LDA on r²SCAN+rVV10 geometries predicts that N(O) substitutional point defect at the 180° domain wall with (010) wall plane in FE orthorhombic Pca2_1 HfO$_2$ (tetragonal mode in phase across the wall, in-register polar layers, -1 charge state, defect position (0.25, 0.75, 0.25) in nonpolar parent cell units, O site of coordination number 3, one defect every 106 Å² of wall, non-crossing wall motion (O within its cation tetrahedron)) (remark: not checked against measurements; uncorrected for its images' field, which can attract the wall; may be far too low, as this method favours a form midway through the step) has a barrier to the wall stepping through the defect in the more favourable direction of 0.102 eV and a domain-wall step barrier through the defect, harder direction of 0.104 eV. RPBE//rev-vdW-DF2 predicts that the reaction ScCp3(g) + SiH4(g) → ScSi(s) + 3 CpH(g) + 1/2 H2(g) (remark: this method missed its lab check, putting depositions too far uphill) has a reaction energy (electronic) of 0.81 eV, a reaction free energy at 200 °C with each gas at 1 bar of -0.27 eV, a reaction free energy at 300 °C with each gas at 1 bar of -0.51 eV and a reaction free energy at 400 °C with each gas at 1 bar of -0.74 eV. r²SCAN on HSE06 geometries gives a Be atom occupying an Al lattice site ($\mathrm{Be_{Al}}$) in wurtzite AlN [#186] (charge 0, spin 1/2, about C3v symmetry, nucleus: N with 1 Be at 1.72 Å and 3 Al at 1.89 to 1.91 Å, 3.23 Å from the atom with the most spin, mean of 3 alike) (remark: in a test radical the isotropic part was over 25% off the all-electron value) an a$_{iso}$(¹⁴N) of 2.93 MHz and a nitrogen-14 anisotropic hyperfine parameter (A∥ − a)/2 of 1.68 MHz. HSE06 + one-dimensional multiphonon theory gives As on Ge's site next to P on Ge's site in diamond-cubic Ge [Fd-3m] (net spin 1 μB at charge +1 and 0 μB at charge 0, in a metastable form at charge 0) (remark: the pair isn't bound at some charges; such values missed their lab check badly, and real capture can be far faster) a direct MPE hole capture cross section at 300 K (initial charge 0) of 5e-16 cm², a direct MPE hole capture cross section at 150 K (initial charge 0) of 7.7e-17 cm², a direct MPE hole capture cross section at 450 K (initial charge 0) of 9.7e-16 cm², a hole capture coefficient C$_p$ at 300 K by direct multiphonon capture, initial charge state 0 of 9.4e-09 cm³/s and a local Arrhenius activation energy of the cross-section for capturing a hole at charge 0, near 300 K of 0.05 eV. rev-vdW-DF2 predicts that Si adsorbed on Al/Ru-terminated RuAl(110) (1.3 Si/nm², most stable site) has a largest shift in a host atom's position of 0.09 angstrom and a lattice distortion energy of the host of 0.08 eV. DFT (PBEsol) gives an isolated Zn adatom at the A-type step (square microfacet) of Hf(0001) a ΔE(terrace → step foot) of -0.464 eV. r²SCAN on r²SCAN+rVV10 geometries gives an N atom (bonded to 2 C and Si, and to Ru of the surface; one of 2 alike) of intact adsorbed SiH2(NMe2)2 on Ru(0001), with a quarter layer of O in hcp hollows (2×2) (coverage 0.99 per nm²) (remark: at best metastable, as a reacted form is lower; a bond of the surface opens) a ground-state partial charge on N from Bader analysis of -1.34 e, a Bader atomic charge q(N) in the core-hole final state, hole charge counted of -1.25 e, a number of electrons gained by the adsorbate on core-hole formation from Bader analysis, which overestimates the charge transfer of 0.56 and a range of initial-state N 1s core-level shifts among like atoms (max − min) of 0.24 eV. r²SCAN+rVV10 predicts that K/Ta co-doped perovskite BaTiO$_3$ (1 K_Ba + 1 Ta_Ti per 8 f.u.) (one quasirandom supercell, relaxed to zero stress, Cm, pseudocubic axes chosen so that a ≤ b ≤ c) (remark: this method missed its lab check; the cell is polar, so this may be a frozen ferroelectric's response) has a soft phonon frequency for polarization along a of 174 cm^-1, a soft phonon frequency for polarization along b of 174 cm^-1, a soft-mode frequency ω$_s$ in the c direction of 180 cm^-1, a soft-mode fraction of the ionic dielectric constant along a of 0.19, a fraction of the b-axis ionic permittivity due to the soft mode of 0.19 and a relative contribution of the soft mode to the lattice dielectric constant along c of 0.16. hybrid DFT (HSE06) predicts that Hf$_{0.5}$Zr$_{0.5}$O$_2$:Tb (18.8 cat%) in the monoclinic P21/c phase with compensating V_O on 4.69% of sites (cell and ions relaxed to zero stress, single Hf$_{13}$Zr$_{13}$Tb$_6$O$_{61}$ SQS cell) (remark: not checked against measurements) has an average high-frequency dielectric constant ε$_∞$ of 4.22. RPBE//rev-vdW-DF2 predicts that CH$_3$CH$_2$I* → CH$_2$CH$_2$I* + H* on Ir(111) precovered with 2.9 CH$_2$CHCH$_2$/nm² (surface cell area 1.03 nm²) (remark: the layer rearranges into a higher form than its reference, and a lower one may exist; further bonds break past the saddle; the reactant is unbound in this method, so this means little; the top lies below the separated reactants or products) has an activation energy (E$_a$) relative to the adsorbed reactant state of 0.54 eV. PBE0-D3(BJ)//ωB97X-D3(BJ) gives the gas-phase proton-transfer reaction Sn(CH$_3$)$_3$I + HI → Sn(CH$_3$)$_2$I$_2$ + CH$_4$ (remark: the same calculation in ωB97M-V missed its lab check on activation energies) an activation enthalpy ΔH‡ at 298 K for the singlet pathway from isolated reactants of 64.0 kJ mol⁻¹. r²SCAN on HSE06 geometries gives Tc on Hf's site in baddeleyite-type HfO2 (charge -2, spin 1/2, about C1 symmetry, nucleus: Tc with 6 O at 2.07 to 2.33 Å, part of the defect and with the most spin) (remark: not checked against measurements; the sign means little, as η is near 1) a ⁹⁹Tc quadrupole coupling χ = eQV_zz/h of 23.0 MHz. DFT (PBEsol) gives the band of the C-C stretch of CH bonded to two C (mixed with the bend of CH bonded to two C; the 2nd highest in wavenumber of 4 such; one mode per cell) at the reacting site after the step Si-H* + SiPh(OMe)3 → Si-SiPh(OMe)2* + MeOH on H–Si(100)(2×1) with one Si–H bond per dimer atom (cell area 1.2 nm²) (remark: not checked against measurements; the product may have lower forms) an IR intensity per cell with the field normal to the surface of 0.1 km/mol. r²SCAN on r²SCAN+rVV10 geometries predicts that a Ta atom (bonded to 5 Cl, and to F of the surface) of intact adsorbed TaCl5 on α-cristobalite SiO$_2$(101) at a surface fluorine coverage of 4.9 nm⁻² (areal coverage of 0.61 per square nanometer) has a ground-state partial charge on Ta from Bader analysis of 2.51 e, a Bader atomic charge q(Ta) in the core-hole final state, hole charge counted of 2.23 e and a number of electrons gained by the adsorbate on core-hole formation from Bader analysis, which overestimates the charge transfer of 0.07. r²SCAN+rVV10 predicts that Ti_3 on clean rutile TiO$_2$(110) (most stable flat-lying geometry) (remark: the flat form may be barely stable, or a saddle; depends on the slab's thickness) has a minimum Ti-Ti interatomic distance in the cluster of 2.93 angstrom, a distance to the nearest surface O atom of 1.79 angstrom, a sum of the Bader charges of the cluster atoms of 3.91 e, a total Hirshfeld spin moment of the cluster of 1.1 μB and an adhesion energy from a single-point free-cluster reference at the supported geometry (positive if bound) of 12.52 eV. RPBE//rev-vdW-DF2 predicts that the reaction Si$_3$H$_8$* → SiH$_3$SiH$_2$SiH$_2$* + H* on Ni-terminated δ-Ni$_2$Si(100) (axes b < a < c) precovered with 13.4 Si per nm² (surface cell area 1.05 nm²) (remark: the surface itself rearranges; the reactant is unbound in this method, so this means little) has an activation energy (E$_a$) relative to the adsorbed reactant state of 0.64 eV. rev-vdW-DF2 gives the reaction Rh(acac)(cod)* → Rh(cyclo[CH2CH2CHCHCH2CHCHCH])(acac)* + H* on Rh(111) precovered with 11.4 Al per nm² (1.57 nm² cell, acac: acetylacetonate, cod: 1,5-cyclooctadiene) (remark: this method missed its lab check on clean surfaces' barriers; a bond is so stretched that an adsorbate may be little more than its pieces; the layer has a lower arrangement that the search missed; the search may have missed a lower arrangement of the layer) an activation energy (E$_a$) relative to the adsorbed reactant state of 1.43 eV. PBE0-D3(BJ) on r²SCAN+rVV10 geometries gives the reaction Ge-Se + HCl → Ge-Cl + H-Se of one molecule with one Ge-Se bond in vitreous GeSe$_2$ (one site chosen for a low-lying TS, d(Ge–Se) = 2.44 Å, ∠Ge–Se–Ge = 94°, 2 Se on the attacked Ge, 2 Ge on the leaving Se) (remark: barely checked against measurements; a learned potential made the glass; probably about 0.2 eV too low, to judge by coupled cluster on molecules; the attacked bond doesn't fully break) a barrier height ΔE‡ relative to the infinitely separated molecule and glass of 0.33 eV and a transition-state energy above the molecule's lowest state beside the bond of 0.59 eV. rev-vdW-DF2 predicts that cyclo[CH(SiH$_3$)CHCHCHCH]* → cyclo[CH(SiH$_2$)CHCHCHCH]* + H* over Si-terminated HfSi(210) in the b < c < a axis setting (remark: not checked against measurements) has a reaction energy relative to isolated adsorbed species, without coadsorbate interactions of 0.11 eV. DD-PBE0 on HSE06 geometries predicts that Ge on Al's site next to La on Al's site in α-Al2O3 [R-3c] (charge 0, spin 1/2, about C1 symmetry, nucleus: O with 3 Al at 1.82 to 1.97 Å and 1 Ge at 1.96 Å, 1.96 Å from the atom with the most spin) (remark: this charge is never the stable one) has a ¹⁷O A$_{iso}$ of -117 MHz, an anisotropic ¹⁷O hyperfine coupling constant b (A∥ = a + 2b) of -19.2 MHz, a C$_Q$(¹⁷O) of 2.58 MHz and a spin density integrated over the atom's Voronoi cell of 0.114 electrons. RPBE//rev-vdW-DF2 gives the reaction SiBr3Cl* → SiBr3* + Cl* on Si-terminated ZrSi2(021) (axes c < a < b) (remark: DFT didn't follow the whole path; the reactant is unbound in this method, so this means little) an activation energy (E$_a$) relative to the adsorbed reactant state of 0.51 eV. LAK with a full core hole on r²SCAN geometries gives an O atom (neighbours In at 2.15 Å (which has 5 O), In at 2.17 Å (5 O), In at 2.27 Å (6 O), In at 2.38 Å (6 O); 2.65 Å from the defect) at an O vacancy (charge +2; the missing O was bonded to 4 In; nearest metals In at 2.2 Å, In at 2.4 Å, In at 2.5 Å, In at 2.8 Å and Zn at 3.3 Å) in amorphous In-Ga-Zn-O (In:Ga:Zn = 3:1:1) (broadened by 1 eV, energy scale aligned to the experimental peak of ZnO) (remark: such values missed their lab check; a learned potential made the glass; includes a lasting rearrangement of the glass) an O K-edge absorption onset at a cross section of 0.25 Mb of 531.40 eV, a centroid energy of the O K-edge absorption spectrum between 528 and 548 eV of 537.79 eV, an O K-edge XAS peak position (1st of 3 peaks) of 534.0 eV, an O K-edge absorption peak energy (2nd of 3 peaks) of 536.9 eV and a hν at O K-edge XAS peak 3 of 3 of 538.7 eV. r²SCAN ΔSCF on r²SCAN+rVV10 geometries predicts that an F atom (in F5W; bonded to W) of the adsorbed product of the step O-H* + WF6 → O-WF5* + HF on hydroxyl-covered β-Ga$_2$O$_3$(010) slab with 5.8 terminal and 5.8 bridging OH per nm² of surface (areal coverage of 0.73 per square nanometer) (remark: its lab check passed, but had no case like this; the product may have lower forms; less sure, as electrons probably drifted into a level that the hole pulls down) has an E$_B$(F 1s) (adsorbate-free surface E$_{vac}$ = 0, calibrated to one experimental line) of 690.08 eV. hybrid DFT (HSE06) gives In substituting for As near the interface between HfO$_2$ and In-terminated InAs(001) (1.1 Å into the InAs from interface 2, the lower cation-terminated (001) face of InAs against HfO2, at a site bonded to 4 In) (remark: one site in one model) a M$_{tot}$ (spin) for charge state -1 of 1 μB, a length of the shortest bond formed by the In atom, with In, in the -1 charge state of 2.715 angstrom, a q$_{IAO}$(In), charge state -1 of -0.29 e and a largest Hirshfeld-projected spin on any one atom, an In atom, charge state -1 of 0.27 μB.